RhTi2 (space group I4/mmm)
functional: DFT-r2SCAN
maximum phonon wavenumber: 349 cm⁻¹
average phonon frequency ⟨ω⟩: 213 cm⁻¹
equivalent Debye temperature for the first phonon frequency moment: 409 K
maximum phonon gap width Δω_max: 0 cm⁻¹
zero-point energy correction: 39.7 meV atom⁻¹
c_v at 298 K: 0.343 kJ/(kg K)
experimental value: RhTi2 (phase not stated): Debye temperature 478 K (calorimetric)

TaBaF7 (space group P2_1/m), temperature: 300 K
functional: DFT-r2SCAN
cutoff frequency for 50% of the phonon heat transport in 100 nm grains: 53 cm⁻¹
cutoff frequency for 90% of the phonon heat transport in 100 nm grains: 475 cm⁻¹

Si3As4 (space group P-43m), free carriers (electrons)
functional: HSE06+SOC
thermopower S with 1e+18 carriers/cm³ at 600 K: -546 uV/K
thermopower S with 1e+19 carriers/cm³ at 600 K: -350 uV/K
thermopower S with 1e+20 carriers/cm³ at 600 K: -170 uV/K
thermopower S with 1e+21 carriers/cm³ at 600 K: -52 uV/K

olivine-type TmNaGeO4, temperature: 600 K
functional: DFT-r2SCAN
κ_ph: 2.7 W/(m K)
phonon thermal conductivity of the isotopically pure crystal: 2.7 W/(m K)
lattice thermal conductivity including grain-boundary scattering (100 nm grains): 2.1 W/(m K)
lattice thermal diffusivity (D_lat): 0.92 mm²/s
volumetric specific heat at constant volume: 2.87 MJ/(m³ K)
heat-capacity-weighted anharmonic phonon linewidth as a percentage of frequency: 4.5